With TASK, we obtain for extra H atom at an interstitial site near the amorphous HfO$_{2}$/amorphous SiO$_{2}$ interface (site in a-HfO$_{2}$ at 3.8 Å from interface no. 1, bound to 1 O in the +1 state and to 3 Hf in the -1 state) (remark: one site in one model; one charge is only metastable; the same calculation in HSE06 missed its lab check) a (+1/0) charge transition level above the VBM of amorphous HfO$_{2}$ of 5.64 eV.